Compound & System & Method & Remark & Result \\
\hline
low-density a-InGaZnO4 model with ρ = 5.53 g·cm⁻³ & Zn atom (bonded to 4 O at 1.88 to 2.15 Å), defect-free, quenched sample 4 & r2SCAN & such values missed their lab check; a learned potential made the glass & quadrupole coupling C_Q of ⁶⁷Zn 33.8 MHz; field-gradient asymmetry η 0.38 \\
amorphous mixed oxide of indium, gallium and zinc in the atomic proportions 1:1:2 & Zn atom (bonded to 4 O; 2.99 Å from the defect) at interstitial H (charge -1; as H on metal; nearest metals Zn at 1.7 Å, Zn at 1.7 Å, Ga at 2.5 Å, Zn at 3.0 Å and Ga at 3.2 Å) & LAK on r²SCAN geometries & such values missed their lab check; a learned potential made the glass; usually not the lowest form at this charge & quadrupole coupling C_Q of ⁶⁷Zn 24.5 MHz \\
amorphous In-Zn mixed oxide with a molar In-to-Zn ratio of 1:5 & Zn atom (bonded to 4 O; 2.53 Å from the defect) at interstitial H (charge +1; as a hydroxyl; nearest metals Zn at 2.4 Å, Zn at 2.5 Å, Zn at 2.5 Å, Zn at 2.6 Å and Zn at 2.7 Å) & HSE06 on r²SCAN geometries & such values missed their lab check; a learned potential made the glass; includes a lasting rearrangement of the glass & quadrupole coupling C_Q of ⁶⁷Zn -20.7 MHz \\
amorphous mixed oxide of indium, gallium and zinc in the atomic proportions 1:1:4 & Zn atom (bonded to 4 O at 1.96 to 2.05 Å) (the higher in coupling of 2 such), defect-free, quenched sample 4 & HSE06 on r²SCAN geometries & such values missed their lab check; a learned potential made the glass & quadrupole coupling C_Q of ⁶⁷Zn 24.9 MHz \\